Calculated properties

When FeAsO4 (P-1) is calculated with HSE06 hybrid DFT, the calculated band gap is 4.22 eV.